DFT results

At the r²SCAN+rVV10 level, Be2BrCl3 [Cm] shows a hole effective mass at 18° from the c axis of 4.0 mₑ, a m_h* (∥ b) of 5.1 mₑ and a m_h at 18° to the (100) plane normal of 8.9 mₑ. According to r2SCAN, LuBi2O4I [No. 123] has a magnitude of C_Q(Bi) of 227 MHz, a frequency of the uppermost Bi NQR line of 37.9 MHz, a V_zz(O) of 5.95 ×10²¹ V/m², an EFG asymmetry parameter η at the O site of 0.82, a magnitude of C_Q(O) of 3.68 MHz and a frequency of the uppermost O NQR line of 1.00 MHz. At the r2SCAN level, Nb3Te [Pm-3n] shows a C11 of 321 GPa, a C12 of 104 GPa and a C44 of 82.5 GPa. At the r2SCAN level, BaPdZnGe2 (barium palladium zinc germanide) [No. 119] shows a Bader partial charge averaged over Ba sites of 1.25 e, a Bader partial charge averaged over Pd sites of -0.58 e, a Bader partial charge averaged over Zn sites of 0.19 e and a Bader partial charge averaged over Ge sites of -0.43 e.